DFT results

HISS predicts that C6 Cr1 Ge3 Ta2 [P3m1] has an average volume per atom of 12.5 Å³/atom.